GFN1-xTB (tight binding) predicts that ordered AlP0.25As0.75 in Pmm2, orthorhombic (remark: without LO-TO splitting) has a highest zone-center phonon of 404 cm⁻¹.
r2SCAN+D3(BJ) predicts that a sheet of BAs (remark: without LO-TO splitting) has a highest zone-center phonon of 844 cm⁻¹.